Relaxed structures from a DFT study of these cases:
- Fe on Ga's site with added H near the interface of Al2O3 on GaN(0001)
- Fe on Ga's site near the interface of Al2O3 on GaN(0001)

They can include metastable forms and reference structures, such as a clean host or a free molecule. Learned potentials proposed many of the starting structures, and made any amorphous part.

A periodic cell (Al52FeGa74H4N75O79, charge +3), relaxed in r2SCAN:
285
Lattice="11.4785 0 0 -0.4415 11.47 0 -0.3313 -0.3754 23.6772" pbc="T T T"
N 0.793 10.089 0.046
N 8.734 2.463 0.12
N 2.522 4.005 0.077
N 10.947 4.789 0.126
N 7.857 5.499 0.053
N 6.534 0.175 0.241
N 0.331 1.692 0.195
N 4.746 6.264 0.18
N 6.961 8.555 0.164
N 3.902 9.364 0.188
N 1.682 7.062 0.255
N 10.038 7.835 0.302
N 9.149 10.895 0.289
Ga 5.15 1.486 0.668
Ga 2.154 2.197 0.691
Ga 7.345 3.742 0.672
Ga 4.303 4.469 0.747
Ga 2.542 10.629 0.73
Ga 8.294 0.737 0.849
Ga 10.47 3.014 0.764
Ga 1.219 5.244 0.791
Ga 9.571 6.008 0.8
Ga 6.55 6.753 0.773
Ga 3.477 7.577 0.813
Ga 0.337 8.358 0.822
Ga 5.662 9.83 0.822
Ga 10.961 11.341 0.785
Ga 8.68 9.091 0.883
N 5.181 1.443 2.675
N 2.108 2.203 2.68
N 10.5 2.975 2.728
N 7.393 3.732 2.684
N 4.301 4.491 2.719
N 1.224 5.266 2.747
N 6.528 6.79 2.741
N 2.542 10.624 2.71
N 10.949 11.379 2.74
N 8.285 0.695 2.786
N 9.61 6.019 2.762
N 3.433 7.565 2.764
N 0.351 8.329 2.769
N 8.721 9.095 2.819
N 5.644 9.858 2.771
Ga 3.431 0.937 3.335
Ga 5.641 3.216 3.331
Ga 6.508 0.188 3.367
Ga 0.351 1.698 3.352
Ga 8.726 2.487 3.37
Ga 2.546 3.977 3.357
Ga 10.94 4.748 3.385
Ga 7.841 5.498 3.361
Ga 4.763 6.271 3.355
Ga 1.67 7.043 3.387
Ga 10.057 7.802 3.382
Ga 6.955 8.568 3.403
Ga 3.868 9.359 3.365
Ga 0.793 10.113 3.364
Ga 9.179 10.887 3.392
N 6.517 0.183 5.323
N 3.414 0.931 5.319
N 0.341 1.687 5.334
N 8.736 2.471 5.333
N 5.638 3.224 5.3
N 2.531 3.987 5.324
N 10.938 4.747 5.347
N 7.847 5.519 5.32
N 4.754 6.291 5.314
N 3.856 9.36 5.339
N 0.779 10.108 5.322
N 1.655 7.05 5.356
N 10.064 7.813 5.355
N 6.959 8.59 5.352
N 9.186 10.883 5.362
Ga 5.184 1.448 5.944
Ga 4.309 4.5 5.924
Ga 3.43 7.562 5.948
Ga 0.342 8.34 5.946
Ga 2.524 10.626 5.933
Ga -0.084 -0.093 5.95
Ga 8.285 0.688 5.961
Ga 2.097 2.21 5.97
Ga 10.5 2.963 5.98
Ga 7.402 3.739 5.955
Ga 1.215 5.263 5.987
Ga 9.608 6.023 5.965
Ga 6.525 6.795 5.951
Ga 8.733 9.092 5.969
Ga 5.63 9.875 5.955
N 8.307 0.661 7.92
N 5.159 1.433 7.895
N 2.088 2.208 7.933
N 10.524 2.932 7.946
N 7.416 3.736 7.907
N 4.308 4.511 7.868
N 9.622 6.035 7.919
N 6.538 6.816 7.896
N 3.421 7.572 7.898
N 8.752 9.091 7.922
N 5.602 9.89 7.906
N 1.203 5.288 7.962
N 0.378 8.447 7.982
N 2.403 10.586 7.966
N -0.434 11.287 8
Ga 5.631 3.235 8.511
Ga 4.775 6.29 8.5
Ga 6.956 8.611 8.527
Ga 6.51 0.202 8.566
Ga 3.413 0.97 8.601
Ga 8.736 2.45 8.556
Ga 2.573 3.998 8.55
Ga 10.901 4.745 8.597
Ga 7.84 5.529 8.569
Ga 1.703 7.055 8.606
Ga 10.024 7.795 8.612
Ga 3.867 9.33 8.559
Fe 0.785 10.09 8.598
Ga 9.165 10.854 8.6
Ga 0.365 1.69 8.658
N 5.626 3.256 10.429
N 4.774 6.326 10.414
N 6.978 8.675 10.45
N 0.796 10.032 10.391
N 6.483 0.257 10.506
N 3.397 0.936 10.528
N 8.74 2.451 10.489
N 2.599 3.982 10.498
N 7.81 5.54 10.522
N 10.054 7.759 10.54
N 3.848 9.375 10.475
N 9.213 10.885 10.528
N 0.344 1.639 10.625
N 10.872 4.748 10.559
N 1.695 7.038 10.563
Ga 1.22 5.21 11.022
Ga 7.387 3.724 11.056
Ga 4.378 4.561 11.084
Ga 6.503 6.871 11.091
Ga 3.493 7.588 11.112
Ga 8.752 9.111 11.123
Ga 5.634 9.934 11.089
Ga 8.266 0.682 11.187
Ga 5.152 1.531 11.181
Ga 2.126 2.225 11.213
Ga 10.466 2.939 11.17
Ga 2.574 10.631 11.19
Ga -0.103 -0.162 11.294
Ga 9.524 6.01 11.304
Ga 0.31 8.188 11.269
H 8.322 0.548 12.718
O 1.112 5.024 12.839
O 6.577 7.407 12.837
O 4.758 1.938 12.944
O 7.313 3.344 12.862
O 4.794 4.786 12.91
O 3.885 7.525 12.895
O 9.074 8.945 12.926
O 5.302 10.035 12.881
O 1.836 2.445 13.024
O -0.203 10.644 13.002
O 2.531 10.802 13.04
O 10.399 3.006 13.083
O 9.035 6.126 13.139
O 0.228 7.826 13.14
Al 8.13 7.664 13.69
Al 5.608 3.303 13.756
Al 0.521 3.587 13.809
Al 5.289 8.425 13.829
Al 8.721 2.916 13.901
Al 4.057 6.079 13.918
Al 0.863 6.369 13.957
Al 4.122 10.952 13.97
Al 10.562 9.161 14.096
Al 1.135 11.096 14.297
Al 2.879 2.366 14.486
O 8.671 1.326 14.722
O 2.458 6.183 14.75
O -0.26 5.218 14.837
Al 9.362 5.741 14.932
O 6.964 8.646 14.852
O 5.57 0.493 15.01
O 4.138 3.577 14.978
O 4.242 9.459 14.977
O 3.104 0.676 15.132
O 5.088 6.886 15.067
O 9.656 7.633 15.094
O 0.435 0.75 15.153
O 6.683 2.984 15.212
O 8.982 4.032 15.185
O 0.692 9.571 15.2
O 9.448 10.258 15.189
O 1.405 3.104 15.335
Al 10.159 0.513 15.372
Al 7.055 1.184 15.597
O 7.54 5.969 15.643
Al 7.97 9.66 15.938
Al 6.507 7.34 16.138
Al 7.462 4.242 16.282
Al 4.547 0.847 16.508
Al 2.461 6.518 16.49
Al 0.651 2.005 16.632
O 7.288 11.12 16.565
Al 4.329 3.963 16.709
Al -0.118 5.132 16.651
Al 4.089 9.188 16.671
O 10.346 1.517 16.805
O 0.751 6.63 16.803
O 2.63 8.23 16.837
Al 0.963 9.003 16.867
O 9.75 5.84 16.952
Al 9.606 7.622 17.041
O 7.966 8.29 17.078
O 6.174 1.462 17.211
O 3.813 2.358 17.251
O 5.91 4.536 17.34
O 3.201 5.206 17.402
O 5.339 8.077 17.358
O 10.741 8.924 17.426
O 0.089 3.62 17.502
O 3.998 10.776 17.474
O 8.504 3.84 17.766
Al 9.536 2.464 18.026
Al 7.153 0.374 18.089
O 1.537 1.398 18.104
O 1.54 9.828 18.45
Al 9.056 5.369 18.701
O 8.504 1.192 18.763
Al 3.274 2.307 18.936
O 9.683 7.217 18.999
Al 5.069 7.686 19.067
Al 10.28 9.341 19.105
Al 1.544 -0.035 19.18
Al 5.88 4.64 19.167
O 5.916 10.804 19.263
O -0.624 11.049 19.292
Al 0.315 3.491 19.378
O 2.143 3.674 19.378
Al 2.919 5.327 19.373
O 4.639 6.014 19.41
O 1.65 6.645 19.432
O 3.745 8.821 19.445
O 8.691 10.135 19.389
Al 4.104 10.661 19.375
O 10.57 2.22 19.476
O 10.698 4.969 19.46
O 3.391 0.602 19.606
Al 1.935 8.45 19.645
Al 9.875 0.524 19.692
O 4.805 3.268 19.65
O 7.518 5.208 19.7
Al -0.214 6.68 19.83
O 6.495 8.098 19.948
Al 7.117 9.69 19.875
O 0.097 8.515 20.084
O 1.579 -0.289 21.135
O 0.526 3.624 21.316
O 3.032 5.153 21.307
O 3.981 10.628 21.339
O 9.333 0.647 21.425
O 6.719 2.075 21.361
Al 5.227 2.94 21.517
O 5.795 4.765 21.547
O 2.029 8.637 21.475
O 3.412 2.289 21.567
O 8.949 3.86 21.586
Al 7.589 5.131 21.626
O 10.777 6.326 21.571
Al 3.161 0.46 21.66
O 8.012 6.916 21.739
O 7.235 9.761 21.651
Al 2.231 3.644 21.842
O 4.829 7.639 21.758
O 10.026 9.267 21.768
Al 0.47 9.589 21.757
Al 8.339 2.137 21.897
Al 10.598 4.523 21.904
Al 6.626 8.069 21.883
Al 4.473 5.895 21.982
Al 3.659 9.001 21.995
Al 9.619 7.531 22.145
Al 8.761 10.485 22.136
H -0.021 1.3 22.849
H 6.237 -0.229 22.896
H 1.351 6.715 22.911
N 3.087 0.513 23.657
N 5.258 2.865 23.667

A periodic cell (Al52FeGa74H4N75O79, charge +4, net moment 1 μB), relaxed in r2SCAN:
285
Lattice="11.4785 0 0 -0.4415 11.47 0 -0.3313 -0.3754 23.6772" pbc="T T T"
N 0.792 10.091 0.041
N 8.746 2.454 0.142
N 2.531 4.007 0.086
N 10.945 4.781 0.124
N 7.857 5.494 0.058
N 0.348 1.689 0.2
N 4.742 6.264 0.184
N 6.964 8.544 0.162
N 3.907 9.369 0.183
N 6.545 0.157 0.258
N 1.682 7.061 0.254
N 10.039 7.834 0.293
N 9.153 10.891 0.295
N 5.626 3.217 0.425
Ga 2.164 2.196 0.71
Ga 2.541 10.623 0.726
Ga 5.145 1.386 0.753
Ga 10.49 3.004 0.772
Ga 7.454 3.761 0.766
Ga 4.257 4.522 0.815
Ga 1.211 5.245 0.793
Ga 9.579 6.013 0.801
Ga 6.556 6.748 0.782
Ga 3.475 7.586 0.813
Ga 0.336 8.355 0.817
Ga 5.673 9.808 0.828
Ga 10.964 11.338 0.789
Ga 8.303 0.726 0.869
Ga 8.682 9.084 0.885
N 5.184 1.423 2.731
N 2.117 2.204 2.694
N 10.509 2.972 2.736
N 7.419 3.734 2.744
N 1.226 5.264 2.749
N 6.532 6.784 2.749
N 2.545 10.626 2.711
N 10.952 11.38 2.746
N 8.29 0.691 2.803
N 4.3 4.498 2.766
N 9.615 6.018 2.765
N 3.436 7.567 2.765
N 0.353 8.327 2.768
N 8.724 9.09 2.823
N 5.649 9.851 2.777
Ga 5.646 3.216 3.35
Ga 6.52 0.17 3.389
Ga 3.421 0.932 3.356
Ga 0.355 1.7 3.351
Ga 8.744 2.476 3.395
Ga 2.536 3.98 3.376
Ga 10.941 4.751 3.386
Ga 7.849 5.514 3.385
Ga 4.767 6.286 3.371
Ga 1.673 7.043 3.377
Ga 10.059 7.803 3.377
Ga 6.956 8.565 3.405
Ga 3.87 9.358 3.36
Ga 0.796 10.111 3.35
Ga 9.181 10.881 3.39
N 6.525 0.177 5.342
N 3.417 0.93 5.341
N 0.349 1.686 5.341
N 5.644 3.221 5.315
N 2.534 3.988 5.34
N 7.854 5.522 5.339
N 4.759 6.293 5.327
N 3.86 9.358 5.344
N 0.785 10.107 5.322
N 8.746 2.465 5.353
N 10.943 4.746 5.353
N 1.659 7.049 5.357
N 10.068 7.811 5.362
N 6.963 8.588 5.359
N 9.191 10.877 5.369
Ga -0.081 -0.093 5.92
Ga 5.195 1.446 5.947
Ga 4.317 4.5 5.925
Ga 3.436 7.559 5.944
Ga 0.348 8.335 5.911
Ga 2.533 10.62 5.908
Ga 8.292 0.683 5.967
Ga 2.102 2.212 5.976
Ga 10.508 2.964 5.982
Ga 7.41 3.738 5.957
Ga 1.217 5.263 5.986
Ga 9.615 6.019 5.968
Ga 6.532 6.795 5.956
Ga 8.735 9.086 5.967
Ga 5.637 9.869 5.958
N 8.311 0.659 7.927
N 5.163 1.429 7.9
N 2.09 2.208 7.942
N 7.422 3.735 7.911
N 4.313 4.509 7.872
N 9.629 6.037 7.926
N 6.542 6.816 7.902
N 3.421 7.572 7.898
N 8.756 9.089 7.926
N 5.604 9.889 7.912
N 10.529 2.932 7.951
N 1.206 5.293 7.967
N 0.386 8.465 7.991
N 2.389 10.58 7.978
N -0.421 11.278 8.001
Ga 5.637 3.236 8.508
Ga 4.78 6.288 8.495
Ga 6.956 8.607 8.531
Ga 6.51 0.2 8.575
Ga 3.423 0.993 8.609
Ga 8.738 2.45 8.557
Ga 2.579 4.004 8.55
Ga 10.906 4.75 8.6
Ga 7.841 5.528 8.567
Ga 1.721 7.045 8.613
Ga 10.007 7.793 8.621
Ga 3.886 9.311 8.564
Fe 0.786 10.094 8.596
Ga 9.145 10.847 8.61
Ga 0.371 1.711 8.667
N 5.63 3.256 10.425
N 4.773 6.33 10.407
N 0.798 10.041 10.351
N 6.484 0.255 10.513
N 3.4 0.937 10.53
N 8.744 2.45 10.486
N 2.602 3.982 10.499
N 7.813 5.541 10.52
N 10.06 7.765 10.544
N 6.981 8.674 10.452
N 3.85 9.37 10.473
N 9.211 10.881 10.527
N 0.347 1.64 10.625
N 10.877 4.751 10.562
N 1.696 7.042 10.566
Ga 7.391 3.725 11.049
Ga 1.225 5.206 11.027
Ga 4.385 4.564 11.076
Ga 6.502 6.867 11.089
Ga 3.497 7.583 11.122
Ga 8.748 9.11 11.136
Ga 5.643 9.931 11.094
Ga 8.264 0.687 11.201
Ga 5.16 1.537 11.187
Ga 2.132 2.229 11.218
Ga 10.464 2.944 11.166
Ga 2.608 10.637 11.191
Ga -0.129 -0.138 11.303
Ga 9.523 6.006 11.302
Ga 0.303 8.153 11.294
H 8.342 0.554 12.724
O 1.126 5.022 12.844
O 6.566 7.403 12.834
O 4.743 1.962 12.94
O 7.32 3.342 12.854
O 4.821 4.806 12.888
O 3.868 7.511 12.903
O 9.069 8.931 12.933
O 5.286 10.019 12.879
O 1.83 2.438 13.026
O -0.195 10.626 12.975
O 2.525 10.79 13.027
O 10.406 3.002 13.075
O 9.044 6.131 13.129
O 0.236 7.82 13.153
Al 5.612 3.323 13.735
Al 8.112 7.649 13.693
Al 0.523 3.584 13.808
Al 5.276 8.41 13.83
Al 8.731 2.909 13.884
Al 4.051 6.059 13.927
Al 0.869 6.361 13.968
Al 4.113 10.932 13.967
Al 10.553 9.143 14.109
Al 1.13 11.105 14.282
Al 2.888 2.371 14.478
O 8.668 1.335 14.729
O -0.259 5.207 14.834
O 2.453 6.187 14.769
O 6.955 8.647 14.848
O 4.121 3.632 14.932
Al 9.376 5.746 14.912
O 5.574 0.482 14.986
O 4.223 9.447 14.978
O 3.099 0.664 15.103
O 0.409 0.754 15.127
O 5.086 6.879 15.065
O 9.693 7.633 15.095
O 6.668 2.989 15.201
O 8.993 4.03 15.165
O 0.689 9.594 15.201
O 9.441 10.247 15.185
O 1.401 3.097 15.338
Al 10.136 0.499 15.374
Al 7.051 1.19 15.584
O 7.56 5.989 15.57
Al 7.96 9.655 15.939
Al 6.507 7.334 16.126
Al 7.481 4.257 16.231
Al 4.555 0.827 16.473
Al 2.433 6.514 16.511
Al 0.619 1.986 16.602
O 7.292 11.124 16.56
Al 4.334 3.983 16.662
Al -0.145 5.1 16.65
Al 4.071 9.177 16.671
O 10.336 1.468 16.826
O 0.737 6.568 16.847
O 9.731 5.836 16.947
O 2.596 8.233 16.852
Al 0.963 9.075 16.881
Al 9.627 7.623 17.033
O 3.795 2.357 17.14
O 7.973 8.273 17.064
O 6.16 1.457 17.197
O 5.919 4.614 17.236
O 5.336 8.082 17.349
O 3.207 5.199 17.4
O 10.75 8.937 17.437
O 0.034 3.578 17.498
O 3.979 10.778 17.463
O 8.487 3.842 17.75
Al 9.545 2.475 18.02
Al 7.155 0.381 18.077
O 1.544 1.373 18.072
O 1.547 9.859 18.469
Al 9.046 5.377 18.691
O 8.482 1.224 18.775
Al 3.119 2.257 18.753
Al 5.894 4.726 19.027
O 9.687 7.226 18.996
Al 5.069 7.711 19.063
Al 10.26 9.332 19.123
Al 1.524 -0.036 19.221
O 2.127 3.654 19.339
O 5.903 10.827 19.259
O -0.637 11.048 19.332
O 4.817 3.328 19.445
Al 0.294 3.499 19.393
O 10.686 4.968 19.45
Al 2.928 5.315 19.351
O 4.649 6.034 19.381
O 1.661 6.639 19.439
O 3.742 8.836 19.436
O 8.67 10.151 19.369
Al 4.089 10.679 19.362
O 10.572 2.211 19.485
O 3.393 0.656 19.605
Al 1.937 8.448 19.645
Al 9.848 0.527 19.696
O 7.494 5.215 19.686
Al -0.208 6.678 19.825
O 6.494 8.115 19.945
Al 7.101 9.713 19.883
O 0.103 8.514 20.081
O 1.602 -0.26 21.147
Al 5.203 2.972 21.139
O 0.544 3.636 21.317
O 3.049 5.136 21.273
O 3.984 10.637 21.323
O 9.28 0.65 21.426
O 6.628 2.085 21.488
O 2.034 8.653 21.47
O 3.537 2.345 21.611
O 8.925 3.843 21.58
O 5.759 4.698 21.576
Al 7.565 5.114 21.643
O 10.765 6.315 21.561
Al 3.202 0.485 21.672
O 7.998 6.899 21.734
O 10.015 9.268 21.749
O 7.227 9.763 21.657
O 4.826 7.626 21.751
Al 0.474 9.6 21.759
Al 8.3 2.134 21.932
Al 2.253 3.654 21.864
Al 10.588 4.513 21.91
Al 6.623 8.068 21.885
Al 4.468 5.883 21.994
Al 3.665 9.005 21.992
Al 9.609 7.525 22.137
Al 8.753 10.484 22.147
H 6.231 -0.232 22.912
H -0.001 1.298 22.855
H 1.348 6.715 22.91
N 3.101 0.521 23.661

A periodic cell (Al52FeGa74H4N75O79, charge +2, net moment 3 μB), relaxed in HSE06:
285
Lattice="11.4785 0 0 -0.4415 11.47 0 -0.3313 -0.3754 23.6772" pbc="T T T"
N 0.794 10.095 0.049
N 8.738 2.465 0.123
N 2.524 4.015 0.079
N 10.951 4.795 0.135
N 7.858 5.505 0.053
N 6.537 0.179 0.244
N 0.334 1.698 0.201
N 4.745 6.274 0.18
N 6.96 8.562 0.163
N 3.902 9.37 0.191
N 1.681 7.071 0.265
N 10.041 7.839 0.301
N 9.153 10.897 0.289
Ga 5.158 1.493 0.667
Ga 2.158 2.205 0.692
Ga 7.351 3.747 0.671
Ga 4.309 4.476 0.747
Ga 2.546 10.636 0.733
Ga 8.298 0.739 0.849
Ga 10.472 3.019 0.769
Ga 1.224 5.25 0.798
Ga 9.572 6.012 0.802
Ga 6.553 6.757 0.771
Ga 3.479 7.582 0.818
Ga 0.338 8.363 0.829
Ga 5.665 9.835 0.824
Ga 10.963 11.348 0.79
Ga 8.682 9.092 0.882
N 5.185 1.453 2.671
N 2.112 2.216 2.676
N 10.5 2.986 2.729
N 7.395 3.74 2.684
N 4.305 4.501 2.72
N 6.529 6.797 2.741
N 2.542 10.635 2.713
N 10.95 11.389 2.744
N 8.287 0.701 2.786
N 1.226 5.277 2.752
N 9.611 6.028 2.766
N 3.433 7.574 2.768
N 0.35 8.339 2.777
N 8.723 9.1 2.82
N 5.645 9.864 2.772
Ga 3.433 0.953 3.325
Ga 0.353 1.715 3.341
Ga 5.639 3.228 3.324
Ga 6.506 0.196 3.359
Ga 8.724 2.497 3.363
Ga 2.548 3.991 3.352
Ga 10.94 4.761 3.382
Ga 7.838 5.508 3.356
Ga 4.762 6.282 3.351
Ga 1.67 7.054 3.386
Ga 10.056 7.812 3.383
Ga 6.952 8.576 3.399
Ga 3.868 9.367 3.36
Ga 0.794 10.125 3.364
Ga 9.176 10.895 3.385
N 6.519 0.19 5.321
N 3.42 0.951 5.306
N 0.349 1.708 5.318
N 8.739 2.478 5.331
N 5.641 3.233 5.298
N 2.536 4.002 5.323
N 10.941 4.758 5.348
N 7.849 5.527 5.32
N 4.755 6.301 5.316
N 3.857 9.368 5.337
N 0.782 10.121 5.33
N 1.655 7.061 5.364
N 10.069 7.821 5.366
N 6.963 8.598 5.355
N 9.189 10.889 5.357
Ga -0.083 -0.065 5.931
Ga 8.287 0.693 5.949
Ga 5.189 1.458 5.933
Ga 7.405 3.746 5.944
Ga 4.315 4.509 5.918
Ga 6.528 6.801 5.945
Ga 3.433 7.57 5.945
Ga 0.348 8.351 5.943
Ga 5.631 9.881 5.946
Ga 2.537 10.648 5.913
Ga 2.104 2.223 5.957
Ga 10.503 2.974 5.967
Ga 1.218 5.269 5.983
Ga 9.609 6.027 5.963
Ga 8.736 9.098 5.966
N 0.003 -0.125 7.944
N 8.309 0.662 7.913
N 5.165 1.44 7.89
N 2.093 2.219 7.929
N 10.521 2.944 7.939
N 7.414 3.737 7.901
N 4.311 4.515 7.868
N 9.616 6.03 7.922
N 6.539 6.818 7.896
N 3.416 7.572 7.903
N 8.758 9.091 7.926
N 5.598 9.891 7.903
N 2.431 10.629 7.925
N 1.205 5.28 7.964
N 0.368 8.392 8.017
Ga 8.736 2.454 8.543
Ga 5.631 3.239 8.501
Ga 2.575 3.999 8.545
Ga 4.775 6.293 8.493
Ga 6.955 8.614 8.52
Ga 3.858 9.331 8.55
Ga 6.508 0.202 8.557
Ga 3.415 0.981 8.588
Ga 0.366 1.709 8.639
Ga 10.901 4.748 8.592
Ga 7.837 5.527 8.562
Ga 1.706 7.035 8.617
Ga 10.014 7.782 8.625
Fe 0.777 10.094 8.618
Ga 9.173 10.857 8.587
N 5.622 3.249 10.423
N 4.776 6.317 10.412
N 6.977 8.671 10.445
N 6.481 0.248 10.497
N 3.388 0.918 10.524
N 8.738 2.449 10.474
N 2.599 3.97 10.5
N 7.805 5.529 10.521
N 3.844 9.365 10.468
N 0.786 9.948 10.466
N 9.214 10.873 10.514
N 0.342 1.625 10.616
N 10.871 4.737 10.559
N 1.697 7.014 10.574
N 10.052 7.74 10.552
Ga 1.219 5.193 11.027
Ga 7.383 3.713 11.05
Ga 4.377 4.552 11.082
Ga 6.505 6.868 11.083
Ga 3.493 7.576 11.105
Ga 8.754 9.101 11.116
Ga 5.63 9.927 11.081
Ga 8.268 0.677 11.175
Ga 5.148 1.522 11.17
Ga 2.124 2.213 11.211
Ga 10.462 2.928 11.162
Ga 2.576 10.612 11.199
Ga -0.111 -0.175 11.293
Ga 9.517 5.999 11.301
Ga 0.312 8.165 11.289
H 8.34 0.579 12.707
O 1.099 5.011 12.846
O 6.583 7.409 12.83
O 4.766 1.93 12.932
O 7.306 3.341 12.859
O 4.774 4.774 12.919
O 3.889 7.518 12.889
O 9.079 8.945 12.923
O 5.293 10.023 12.876
O 1.833 2.438 13.029
O -0.207 10.651 13.01
O 10.39 2.996 13.079
O 9.03 6.128 13.142
O 2.533 10.802 13.05
O 0.228 7.813 13.161
Al 8.134 7.665 13.684
Al 5.598 3.289 13.755
Al 0.51 3.573 13.807
Al 5.291 8.415 13.823
Al 8.708 2.906 13.899
Al 4.054 6.081 13.916
Al 0.853 6.351 13.968
Al 4.125 10.935 13.97
Al 10.563 9.159 14.097
Al 1.129 11.101 14.298
Al 2.861 2.362 14.501
O 8.664 1.325 14.734
O -0.274 5.205 14.839
O 2.456 6.18 14.75
O 6.968 8.639 14.848
Al 9.347 5.739 14.934
O 5.556 0.487 15.01
O 4.134 3.553 14.991
O 4.247 9.447 14.98
O 3.088 0.678 15.146
O 0.424 0.751 15.15
O 5.092 6.886 15.056
O 9.649 7.632 15.097
O 6.678 2.976 15.211
O 8.969 4.029 15.178
O 0.687 9.583 15.207
O 9.449 10.254 15.189
O 1.386 3.098 15.339
Al 10.15 0.508 15.372
Al 7.046 1.175 15.594
O 7.531 5.96 15.654
Al 7.974 9.649 15.932
Al 6.506 7.339 16.131
Al 7.46 4.232 16.287
Al 4.54 0.839 16.512
Al 2.449 6.502 16.495
Al 0.642 1.986 16.636
Al -0.139 5.106 16.65
O 7.285 11.107 16.554
Al 4.336 3.947 16.722
Al 4.081 9.173 16.672
O 10.345 1.49 16.811
O 0.749 6.581 16.814
O 2.61 8.222 16.829
O 9.739 5.833 16.945
Al 0.962 9.028 16.873
Al 9.605 7.613 17.045
O 7.965 8.285 17.072
O 6.174 1.443 17.205
O 3.818 2.347 17.273
O 5.915 4.516 17.355
O 3.213 5.202 17.4
O 5.333 8.064 17.355
O 10.746 8.913 17.43
O 0.054 3.592 17.5
O 3.994 10.764 17.471
O 8.512 3.831 17.765
Al 9.557 2.464 18.023
Al 7.162 0.363 18.079
O 1.523 1.388 18.105
O 1.536 9.831 18.453
O 8.512 1.185 18.749
Al 9.057 5.36 18.702
Al 3.295 2.316 18.965
O 9.685 7.207 18.988
Al 5.068 7.687 19.071
Al 10.284 9.339 19.111
Al 1.543 -0.031 19.189
Al 5.884 4.641 19.185
O 5.918 10.8 19.256
O -0.626 11.044 19.305
Al 0.315 3.487 19.382
O 2.141 3.675 19.366
O 10.708 4.969 19.438
Al 2.925 5.324 19.378
O 4.642 6.016 19.405
O 1.657 6.645 19.436
O 3.74 8.821 19.43
O 8.691 10.129 19.383
Al 4.101 10.657 19.373
O 10.569 2.216 19.485
O 3.391 0.6 19.602
Al 1.932 8.449 19.648
Al 9.871 0.521 19.692
O 4.804 3.277 19.664
O 7.526 5.202 19.704
Al -0.213 6.674 19.822
Al 7.119 9.693 19.88
O 6.489 8.107 19.951
O 0.097 8.506 20.08
O 1.583 -0.288 21.134
O 0.531 3.64 21.313
O 3.042 5.149 21.303
O 3.975 10.625 21.331
O 9.323 0.644 21.421
O 6.729 2.103 21.358
Al 5.234 2.951 21.549
O 5.797 4.779 21.542
O 2.029 8.645 21.471
O 3.406 2.29 21.556
O 8.958 3.866 21.593
Al 7.594 5.134 21.646
O 10.768 6.322 21.56
O 7.244 9.761 21.649
Al 3.16 0.46 21.67
O 8.013 6.923 21.736
O 4.825 7.645 21.754
O 10.032 9.268 21.762
Al 0.473 9.595 21.767
Al 8.341 2.144 21.909
Al 2.234 3.65 21.855
Al 10.602 4.526 21.924
Al 6.626 8.074 21.894
Al 4.474 5.901 21.991
Al 3.655 9.005 22.005
Al 9.62 7.532 22.148
Al 8.767 10.485 22.141
H 6.243 -0.23 22.902
H -0.022 1.305 22.859
H 1.349 6.724 22.923
N 3.09 0.521 23.656
N 5.257 2.874 23.664
